We ran vdW-DF-C09 on the NiGe₄(101) surface (P4/nbm, #125) (7.6 Å thick film) and found that its work function is 4.36 eV.

We ran PBEsol on the Rb₂CuCl₂Br₂(110) surface (Cmce, #64) (9.8 Å thick film) and found that its surface energy γ is 0.16 J m-2.

When a neutral Pt vacancy in Ta2PtAl3 (R-3m) (24-atom cell, from the pure elements) is calculated with SCAN (remark: doubtful: it includes the strain energy of another functional's geometry), the ΔEf is 4.10 eV.

When B_N (site 2 of 3) in Hf₅TiC₃N₃ (P3m1, #156) (on 1 of 9 sublattice sites) is calculated with r2SCAN, the substitutional energy is 2.12 eV.

When Ga_Ge in MnCo₂Ge (Fm-3m, #225) (on 1 of 8 sublattice sites) is calculated with r2SCAN, the cell length a is 5.683 Å, the average of the 8 shortest interatomic distances from the doping site is 2.480 Å and the change in cell volume per atom is -0.106 %.

We ran PBEsol on Pb4CdSeSTe3 (Cm) (remark: doubtful: the gap is so narrow that the bands may be inverted) and found that its directional harmonic mean hole mass ⟨1/mh*⟩⁻¹ is 0.171 m_e.

We ran HISS on the Y₂Ni₂Se(11-20) surface (R-3m, #166) (7.8 Å thick film) (remark: doubtful: it includes the strain energy of another functional's geometry) and found that its surface energy γ is 1.13 J m-2.

We ran SCAN+rVV10 on FeAl₂ (Fd-3m, #227) and found that its density of states within about 0.4 eV of the Fermi energy is 0.589 states/eV per atom.

When neutral V_Ta in HfZrTa₄ (F-43m, #216) (calculated in a cell of 24 atoms) is calculated with BEEF-vdW, the density of states within about 0.4 eV of the Fermi energy is 1.374 states/eV per atom.

We ran HISS on the Ba₂NiO₄(001) surface (I4/mmm, #139) (19.3 Å thick film) (remark: doubtful: it includes the strain energy of another functional's geometry) and found that its surface energy γ is 0.32 J m-2.

We ran r2SCAN on neutral V_In (site 1 of 4) in MgY₂In₉ (P4/mmm, #123) (calculated in a cell of 24 atoms) and found that its density of states within about 0.4 eV of the Fermi energy is 0.419 states/eV per atom.

When the TiRh₅(100) surface (Cmmm, #65) (3.8 Å thick film) is calculated with r2SCAN, the average nearest-neighbor distance ⟨dNN⟩ is 2.506 Å, the film thickness (nucleus to nucleus) is 1.955 Å and the shortest nearest-neighbor distance is 2.463 Å.

We ran HSE06 on Mn₂FeSn (F-43m, #216) (remark: doubtful: it includes the strain energy of another functional's geometry) and found that its ΔEf is 0.24 eV atom⁻¹.

We ran BLYP on the NaMg₂AlS₄(100) surface (I-42m, #121) (15.0 Å thick film) (remark: doubtful: it includes the strain energy of another functional's geometry) and found that its surface energy γ is 0.65 J m-2.

We ran MACE-MPA-0 (machine-learned potential) on O substituting for N (site 2 of 2) in Hf5N4 (R-3m) (1 in 16) and found that its substitutional energy is -1.19 eV.

When HfZr₅P₂As₂ (Cm, #8) is calculated with HISS, the density of states within about 0.4 eV of the Fermi energy is 0.350 states/eV per atom and the ΔE_mix vs. Cmcm Hf₃PAs and Cmcm Zr₃PAs is 2.959 meV per atom.

We ran r2SCAN on neutral V_In (site 2 of 4) in In₂PAs (Cc, #9) (calculated in a cell of 32 atoms) and found that its avg. 1NN radial relaxation around the defect (+ outward, − inward) is -0.153 Å and its max. displacement of host atoms is 0.281 Å.

We ran TM on VTaC2 (C2/m) and found that its density of states within about 0.4 eV of the Fermi energy is 0.443 states/eV per atom.

When Ca₂CuO₃ (Immm, #71) is calculated with TASK, the density of states within about 0.4 eV of the Fermi energy is 0.118 states/eV per atom.

When the SrIn₂N₂(11-20) surface (P6₃/mmc, #194) (7.0 Å thick film) is calculated with HSE06, the theoretical bandgap is 1.00 eV.

When the (100) surface of CaCo2Si2N (I4/mmm) (3.7 Å film) is calculated with PBEsol, the theoretical bandgap is 0.00 eV.

We ran r2SCAN+D3(BJ) on Hf6P3Se4S2 (C2/m) and found that its density of states within about 0.4 eV of the Fermi energy is 0.270 states/eV per atom and its ΔE_mix vs. R-3m Hf₂PSe₂ and R-3m Hf₂PS₂ is 0.422 meV per atom.

We ran r2SCAN on a nanosheet of SbGaTe₃ (P2₁/m, #11) (1 ML) (remark: doubtful: it includes the strain energy of another functional's geometry) and found that its ΔEf is -0.21 eV atom⁻¹.

When the (100) surface of AgSnBi (I4mm) (8.4 Å film) is calculated with r2SCAN, the density of states within about 0.2 eV of the Fermi energy is 0.476 states/eV per atom.

We ran PBEsol+D3(BJ) on the AuSnBi₂(100) surface (Pmmn, #59) (5.9 Å thick film) (remark: doubtful: it includes the strain energy of another functional's geometry) and found that its surface energy γ is 0.84 J m-2.

When the WPtNi(100) surface (I4mm, #107) (6.8 Å thick film) is calculated with r2SCAN, the net magnetization is 0.12 μ_B/atom.

We ran BLYP on a (001)-oriented film of VP₄ (t ≈ 8 Å, outermost P atoms replaced with Sb) (remark: doubtful: this method may have relaxed the cell to another structure than the given one) and found that its work function is 4.24 eV.

We ran r2SCAN on Al substituting for Ni in L12 PtNi3 (Pm-3m) (1 in 24) and found that its cell length a is 3.629 Å, its average of the 12 shortest interatomic distances from the doping site is 2.580 Å and its change in cell volume per atom is 0.529 %.

When FePd3 (Pm-3m) is measured, the ordered moment is 2.86 μB (Cu3Au type, for Fe). We ran MS-PBEl on L12 FePd₃ and found that its density of states within about 0.4 eV of the Fermi energy is 0.814 states/eV per atom, its spin polarization P close to the Fermi level is -42.45 % and its highest spin magnetic moment among all atomic sites is 3.456 μB.

We ran r2SCAN-L on V6Mo (P-1) and found that its theoretical bandgap is 0.00 eV.

When In₅As₂P₂Sb (P1, #1) is calculated with r2SCAN, the cell volume per atom is 28.5 Å³/atom.

When Li2UN2 (P-3m1) is calculated with r2SCAN (remark: doubtful: it includes the strain energy of another functional's geometry), the ΔEf is -1.16 eV atom⁻¹.